formula  symmetry  functional  remark  result
MnBC₅O₅Cl₂  No. 43  r2SCAN+U+rVV10  -  elastic constant (C11) 21.0 GPa; elastic constant (C12) 4.5 GPa; elastic constant (C13) 4.3 GPa; elastic constant (C22) 25.1 GPa; elastic constant (C23) 3.0 GPa; elastic constant (C33) 28.5 GPa
LaMn₃Ti₄O₁₂  No. 204  r2SCAN+U  -  elastic constant (C11) 365 GPa; elastic constant (C12) 130 GPa; elastic constant (C44) 94.1 GPa
La₄Zr₃O₁₂  No. 1  r2SCAN meta-GGA  -  elastic constant (C44) 54.7 GPa; elastic constant (C55) 59.3 GPa; elastic constant (C66) 73.8 GPa; elastic constant (C14) 1.9 GPa; elastic constant (C15) 15.2 GPa; elastic constant (C16) -6.3 GPa
Ge₄SiSe₆  No. 9  r2SCAN+rVV10  elastically unstable  elastic constant (C46) 6.2 GPa
HfFe2Al10  Cmcm  r2SCAN meta-GGA  -  elastic constant (C44) 80.4 GPa; elastic constant (C55) 81.1 GPa; elastic constant (C66) 62.0 GPa
Zr2Mn3Al  P63/mmc  r2SCAN meta-GGA  -  elastic constant (C11) 199 GPa; elastic constant (C12) 28.9 GPa; elastic constant (C13) 36.1 GPa; elastic constant (C33) 208 GPa; elastic constant (C44) 70.8 GPa
C₁₉H₂₄N₄O₂  No. 1  r2SCAN+rVV10  -  elastic constant (C24) 1.9 GPa; elastic constant (C25) 0.6 GPa; elastic constant (C26) 1.5 GPa; elastic constant (C34) -2.1 GPa; elastic constant (C35) -3.8 GPa; elastic constant (C36) -0.2 GPa
Fe₃Cr₂Sb(PO₄)₆  No. 1  r2SCAN+U  -  elastic constant (C11) 189 GPa; elastic constant (C12) 121 GPa; elastic constant (C13) 94.0 GPa; elastic constant (C22) 204 GPa; elastic constant (C23) 104 GPa; elastic constant (C33) 200 GPa
SrVSiO₅  No. 15  r2SCAN+U  -  elastic constant (C11) 243 GPa; elastic constant (C12) 74.6 GPa; elastic constant (C13) 72.4 GPa; elastic constant (C22) 328 GPa; elastic constant (C23) 89.9 GPa; elastic constant (C33) 275 GPa
Ba₃Hf₂VO₉  No. 12  r2SCAN+U  -  elastic constant (C44) 107 GPa; elastic constant (C55) 112 GPa; elastic constant (C66) 105 GPa; elastic constant (C15) 12.7 GPa; elastic constant (C25) 2.1 GPa; elastic constant (C35) 6.5 GPa
SrY₇  No. 225  r2SCAN meta-GGA  -  elastic constant (C11) 50.2 GPa; elastic constant (C12) 26.0 GPa; elastic constant (C44) 32.8 GPa
Sc₃Mg₂Ru  No. 65  r2SCAN meta-GGA  -  elastic constant (C44) 60.2 GPa; elastic constant (C55) 55.5 GPa; elastic constant (C66) 40.5 GPa
Ba3SrRu2O9  C2/c  r2SCAN meta-GGA  -  elastic constant (C44) 20.8 GPa; elastic constant (C55) 40.2 GPa; elastic constant (C66) 40.3 GPa; elastic constant (C15) 14.4 GPa; elastic constant (C25) 4.1 GPa; elastic constant (C35) -12.2 GPa
Pt₂SnSb₃  No. 6  r2SCAN meta-GGA  -  elastic constant (C11) 148 GPa; elastic constant (C12) 102 GPa; elastic constant (C13) 69.9 GPa; elastic constant (C22) 152 GPa; elastic constant (C23) 54.9 GPa; elastic constant (C33) 238 GPa
Ba2La2O5  Pnma  r2SCAN meta-GGA  -  elastic constant (C44) 30.5 GPa; elastic constant (C55) 20.9 GPa; elastic constant (C66) 24.3 GPa
VZn₃Ga₃  No. 166  r2SCAN meta-GGA  -  elastic constant (C11) 218 GPa; elastic constant (C12) 66.8 GPa; elastic constant (C13) 49.8 GPa; elastic constant (C33) 185 GPa; elastic constant (C44) 51.9 GPa; elastic constant (C14) 11.8 GPa
Sc2AgZn3  Pmm2  r2SCAN meta-GGA  -  elastic constant (C44) 61.4 GPa; elastic constant (C55) 34.7 GPa; elastic constant (C66) 41.2 GPa
C₁₁H₁₂N₂OS  No. 2  r2SCAN+rVV10  -  elastic constant (C11) 21.7 GPa; elastic constant (C12) 10.1 GPa; elastic constant (C13) 8.1 GPa; elastic constant (C22) 20.2 GPa; elastic constant (C23) 3.6 GPa; elastic constant (C33) 34.0 GPa
Zr₄Rh₃Ge  No. 6  r2SCAN meta-GGA  -  elastic constant (C46) 6.0 GPa
Sc₅ZrAs₆  No. 12  r2SCAN meta-GGA  -  elastic constant (C44) 79.3 GPa; elastic constant (C55) 78.8 GPa; elastic constant (C66) 65.5 GPa; elastic constant (C15) -18.9 GPa; elastic constant (C25) 19.3 GPa; elastic constant (C35) 0.1 GPa
Zr6CoPt2  Amm2  r2SCAN meta-GGA  -  elastic constant (C44) 32.5 GPa; elastic constant (C55) 25.6 GPa; elastic constant (C66) 34.5 GPa
TlBF₄  No. 62  r2SCAN meta-GGA  -  elastic constant (C11) 32.5 GPa; elastic constant (C12) 24.5 GPa; elastic constant (C13) 13.2 GPa; elastic constant (C22) 29.6 GPa; elastic constant (C23) 13.9 GPa; elastic constant (C33) 33.5 GPa
BiMnIn₂S₆  No. 2  r2SCAN meta-GGA  -  elastic constant (C11) 107 GPa; elastic constant (C12) 43.2 GPa; elastic constant (C13) 39.5 GPa; elastic constant (C22) 72.1 GPa; elastic constant (C23) 47.5 GPa; elastic constant (C33) 72.7 GPa
C₉H₆O  No. 19  r2SCAN+rVV10  -  elastic constant (C11) 14.7 GPa; elastic constant (C12) 6.9 GPa; elastic constant (C13) 4.6 GPa; elastic constant (C22) 18.1 GPa; elastic constant (C23) 6.7 GPa; elastic constant (C33) 67.5 GPa
La₄RuPd₂  No. 12  r2SCAN meta-GGA  -  elastic constant (C46) -0.9 GPa
Ba₃InGaSn₂  No. 44  r2SCAN meta-GGA  -  elastic constant (C11) 72.9 GPa; elastic constant (C12) 15.7 GPa; elastic constant (C13) 17.9 GPa; elastic constant (C22) 56.0 GPa; elastic constant (C23) 18.0 GPa; elastic constant (C33) 62.3 GPa
Ca₂Mo₃O₈  No. 2  r2SCAN+U  -  elastic constant (C24) 2.2 GPa; elastic constant (C25) 13.8 GPa; elastic constant (C26) -5.9 GPa; elastic constant (C34) 5.7 GPa; elastic constant (C35) -4.6 GPa; elastic constant (C36) -0.5 GPa
terlinguaite (Hg₂OCl)  -  r2SCAN+rVV10  elastically unstable  elastic constant (C44) -4.7 GPa; elastic constant (C55) 15.9 GPa; elastic constant (C66) 7.0 GPa; elastic constant (C15) 1.8 GPa; elastic constant (C25) -0.9 GPa; elastic constant (C35) 4.0 GPa
Sc₄CuAgGa₂  No. 166  r2SCAN meta-GGA  -  elastic constant (C11) 164 GPa; elastic constant (C12) 59.5 GPa; elastic constant (C13) 48.2 GPa; elastic constant (C33) 173 GPa; elastic constant (C44) 42.3 GPa; elastic constant (C14) -14.0 GPa
Sc₆Ga₂CO  No. 225  r2SCAN meta-GGA  -  elastic constant (C11) 235 GPa; elastic constant (C12) 46.1 GPa; elastic constant (C44) 81.5 GPa
Ni₄Rh₃Ir  No. 12  r2SCAN meta-GGA  -  elastic constant (C44) 127 GPa; elastic constant (C55) 99.4 GPa; elastic constant (C66) 142 GPa; elastic constant (C15) -42.1 GPa; elastic constant (C25) -2.9 GPa; elastic constant (C35) 28.6 GPa
Pd₄AgSn  No. 12  r2SCAN meta-GGA  -  elastic constant (C44) 66.3 GPa; elastic constant (C55) 38.4 GPa; elastic constant (C66) 60.0 GPa; elastic constant (C15) 14.9 GPa; elastic constant (C25) 4.3 GPa; elastic constant (C35) -10.1 GPa